Formula  Symmetry  System  Method  Remark  Result
cubic ZrN (zirconium nitride)  Fm-3m  Ti solute, rich limits set by the pure elements or spontaneous vacancies, ignoring other compounds  PBEsol on r2SCAN geometries  not checked against measurements  equilibrium activation energy for diffusion by the interstitial mechanism, relative to its most stable site (Zr-rich limit) 8.79 eV; equilibrium activation energy for diffusion by the interstitial mechanism, relative to its most stable site (N-rich limit) 11.76 eV
wurtzite InN  P6_3mc  P(i) center, with chemical potentials relative to the elements of -1.29 eV for P  r2SCAN with HSE06 band edges  an unsure finite-size correction; a lower state may be missing; the guest may have taken a host atom's site; not checked against measurements  energy of formation for net charge +5 with the electron chemical potential at the VBM -0.65 eV; defect formation energy at mid-gap 1.04 eV
isolated slab with 5 metal-atom layers built from bulk ferroelectric Pca21 Hf0.5Zr0.5O2 in the (111) orientation  -  polar axis c, Hf and Zr in alternate planes, with 1 × (Cl⁻ added on the positive face and H⁺ added on the negative face) per 45 Å² cell  LDA on r2SCAN+rVV10 geometries  not checked against measurements  surface energy γ (mean of both faces, relative to the crystal and free HCl at 0 K) 1.08 J/m2; total energy referenced to the bulk monoclinic (P21/c) crystal and isolated HCl molecules at T = 0 K 350.7 meV per cation; energy of the parent bulk crystal relative to the bulk monoclinic (P21/c) phase 43.3 meV per cation; formation energy per pair of surface charges from the clean film and HCl (negative when energetically favoured) -2.862 eV
CH3C(O)NCH2* → CH3C(O)NCH* + H* on Cu(111)  -  -  harmonic transition-state theory on optB88-vdW//rev-vdW-DF2  the same calculation in rev-vdW-DF2 missed its lab check on barriers  200 °C forward rate constant, log10(k/s⁻¹) 0.3; 300 °C forward rate constant, log10(k/s⁻¹) 2.6; 400 °C forward rate constant, log10(k/s⁻¹) 4.2; 300 °C reverse rate constant per site at unit coverages, log10(k/s⁻¹) 8.5; log10 of the reactive sticking probability at 300 °C -4.9
SiF adsorbed on Si-terminated tetragonal WSi2(112)  -  -  rev-vdW-DF2  this method missed its lab check; the surface itself rearranges  formation energy w.r.t. HF(g) + SiH4(g) + H2(g) -1.29 eV
hydroxylated m-HfO2(-111) with 2.3 terminal and 2.3 bridging OH groups per nm²  -  band of the W-O stretch of O bonded to W (mixed with the bend of OH bonded to two Hf; one mode per cell) at the reacting site after the step O-H* + WF6 → O-WF5* + HF, 1.3 nm² cell  DFT-PBEsol  such values missed their lab check in r2SCAN+rVV10; the product may have lower forms  harmonic frequency 970 cm-1
polar orthorhombic (Pca21) Hf0.5Zr0.5O2 with Ce on 3.12% of the cation sites  -  stress-free, one quasi-random Zr16Hf15CeO64 cell  DFT (LDA)  not checked against measurements  Hill bulk modulus, BH 230 GPa; GH 112 GPa
gas-phase electron-impact dissociative ionization e + HfCl(NH2)2 → Hf(NH2)2⁺ + Cl + 2e  -  -  r2SCAN-D4//ωB97X-D3(BJ)  not checked against measurements  thermochemical threshold at 0 K 11.60 eV
tetragonal (P42/nmc) ZrO2 with La on 12.5% of the cation sites and compensating vacancies on 3.12% of the O sites, with the dopants filling adjacent cation planes in turn, normal to the polar phase's a axis  -  stress-free, Zr28La4O62 cell  DFT-HSE06  not checked against measurements; the tetragonal cell is distorted, and is tetragonal only on average; the cell is held, and may deform if free  one third of the trace of the optical dielectric tensor 4.60
amorphous SiO2 with 4.1 OH per nm²  -  reaction O-[C3H9Si]* + Zr(NMe2)4 → O-Zr(NMe2)3* + [C3H9Si]NMe2 (Zr(NMe2)4 = tetrakis(dimethylamido)zirconium) at a full inhibitor layer of (dimethylamino)trimethylsilane (bound by SiMe3(NMe2) + H* → SiC3H9* + C2H7N; 2.8 per nm²), 1.45 nm² cell, gas at 10 Pa  transition-state theory on r2SCAN+rVV10  not checked against measurements; one patch of a glass that a learned potential made; the slab has a lower form; with estimated vibrations  log10 of the forward prefactor in s⁻¹ at 250 °C, with the adsorbed state as the initial state 8.7; log10 k_fwd (k_fwd in s⁻¹, adsorbed reactant) at 250 °C -12.6
clean TiN(100)  -  MoO2Cl2 adsorbed on a full inhibitor layer of benzenethiol (bound by PhSH → C6H5S* + ½ H2; 2.8 per nm²), less one molecule per cell,, 1.78 nm² cell  transition-state theory on rev-vdW-DF2//r2SCAN+rVV10  not checked against measurements; its electronic state is in doubt; with estimated vibrations  Arrhenius desorption activation energy of the intact molecule at 400 °C 3.46 eV; log10 of the rate constant for non-dissociative desorption in s⁻¹ at 250 °C -14.3; log10 of the rate constant for non-dissociative desorption in s⁻¹ at 400 °C -6.8; log10 of the rate constant for non-dissociative desorption in s⁻¹ at 550 °C -2.1
hexagonal ZnO (zinc oxide)  P6_3mc  substitutional Mg on the Zn site at the (10-10) IDB*, charge 0  DFT-r2SCAN  -  Q_Bader(Mg), site nearest the fault plane 1.74 e; d_min(Mg–X) at the site nearest the fault plane, X = any neighboring atom 1.951 angstrom; Bader charge of Mg far from the fault 1.74 e; nearest-neighbor distance of Mg far from the fault 1.961 angstrom; relaxation volume far from the fault 0.0 Å3
ZrCl4 + HCOOH → Zr(HCOO)Cl3 + HCl (gas-phase protonolysis)  -  -  ωB97X-D3(BJ)  -  reacting Zr-Cl bond length in reactant 1 2.31 angstrom; Mayer bond order of the reacting Zr-Cl bond in the first reactant 1.12; Hirshfeld stockholder charge of the first reactant's zirconium atom 0.63 e; reacting H-O bond distance in reactant 2 0.97 angstrom; MBO(H–O) for the reacting bond in the second reactant 0.95
wurtzite AlN co-doped with Mg (8.33% of cation sites) and Hf (8.33% of cation sites)  -  (0001) film at +3% biaxial strain, one quasi-random Al40Mg4Hf4N48 cell  DFT-PBEsol  the same calculation in r2SCAN+rVV10 missed its lab check  ε∞,⊥ 4.96; high-frequency dielectric constant parallel to the c axis 5.28
amorphous InGaZnO4 generated with a cooling rate of 3 K/ps  -  H atom (neighbours In at 1.95 Å (which has 5 O), In at 2.02 Å (6 O); nearest O at 2.57 and 2.63 Å) at an O vacancy holding one H (charge +1; as H on metal; the missing O was bonded to 3 In and 1 Zn; nearest metals In at 2.1 Å, In at 2.1 Å, In at 2.5 Å, Zn at 2.7 Å and Ga at 3.1 Å)  DFT-r2SCAN  such values missed their lab check, which had only other elements; a learned potential made the glass  ²H quadrupole coupling constant C_Q 0.049 MHz; EFG tensor asymmetry 0.11
a shorted capacitor of polar (Pca21) Hf0.5Zr0.5O2 (001) between Si-ended CoSi2(001) electrodes  -  12 cation planes thick, ordered alloy, fluorite-type CoSi2 strained to fit the film, abrupt single-domain model, polarization counted from cubic fluorite, at the interface that the polarization points toward  r2SCAN+rVV10  not checked against measurements; the electrode is strained by up to 5.1%  number of contacts per unit area between film O and electrode Si atoms 7.6 per nm²; minimum distance between O in the film and Si in the electrode 1.73 angstrom; average contact length d_avg from oxygen in the film to silicon in the electrode 1.73 angstrom; number of contacts per unit area between film Hf and electrode Si atoms 15.1 per nm²; minimum distance between Hf in the film and Si in the electrode 2.82 angstrom; average contact length d_avg from hafnium in the film to silicon in the electrode 2.96 angstrom
gaseous [Sb(OtBu)3]2  -  -  PBE0-D3(BJ)  -  min. d(Sb-O) (central atom–ligand) 1.941 angstrom; longest Sb-O bond length, centre to ligand 1.972 angstrom; IAO atomic charge at the Sb center 1.42 e; Bader partial charge on the Sb centre 1.93 e; through-space distance between the two central atoms 3.954 angstrom
gas-phase reaction [Al(SiMe3)3]2 → 2 Al(SiMe3)3  -  -  a collision-limit estimate on ωB97M-V//PBE0-D3(BJ)  not checked against measurements  upper bound on log10(k∞/s⁻¹) at 200 °C 10.3; upper bound on log10(k∞/s⁻¹) at 300 °C 12.7
amorphous mixed oxide of indium, gallium and zinc in the atomic proportions 3:1:2  -  O atom (bonded to 2 In, 1 Ga and 1 Zn; 3.38 Å from the defect) at interstitial H (charge -1; as H on metal; nearest metals Ga at 1.8 Å, In at 1.8 Å, Zn at 2.9 Å, In at 3.0 Å and In at 3.3 Å)  DFT-r2SCAN  such values missed their lab check; a learned potential made the glass; usually not the lowest form at this charge  ¹⁷O NMR quadrupolar coupling parameter C_Q 3.20 MHz; EFG tensor asymmetry 0.71
layered hexagonal (held flat) GaN with In on 25% of the cation sites  -  stress-free, one quasi-random Ga36In12N48 cell  HSE06 on r2SCAN+rVV10 geometries  not checked against measurements  energy relative to the wurtzite phase 445.7 meV per formula unit
orthorhombic LuNiGa2 intermetallic  Cmcm  r2SCAN structure, axes a < c < b  DFT-HSE06  -  average carrier speed at the Fermi level 7.05 ×10⁵ m/s
rutile GeO2  P42/mnm  Cl on O's site, charge +1, no free-carrier scattering, 1e20 defects/cm³, averaged over directions  r2SCAN + T-matrix and Boltzmann transport  this method missed its lab check on dopants that give free carriers; rough, as an atom is too loosely held to be harmonic  phonon thermal conductivity at room temperature with the defect's mass mismatch but unchanged force constants 51.8 W/(m K)
m-ZrO2  -  W(Zr) center, charge +2, atom: O with 1 W at 1.87 Å and 2 Zr at 2.23 to 2.29 Å, 1.9 Å from the defect  HSE06 ΔSCF on r2SCAN geometries  such values missed their lab check  O 1s core-level shift relative to the same site in the perfect crystal 1.39 eV; O 1s core-level binding energy shift relative to the average over O sites in the perfect crystal 1.14 eV
gas-phase reaction P(tBu)3 → PH(tBu)2 + Me2C=CH2  -  -  ωB97M-V//PBE0-D3(BJ)  not checked against measurements  single-step barrier height in enthalpy at 298 K 287.1 kJ/mol; ΔG^‡ for one step at 298 K, 1 bar 282 kJ/mol; ΔG^‡ for one step at 500 K, 1 bar 278 kJ/mol; ΔG^‡ for one step at 700 K, 1 bar 275 kJ/mol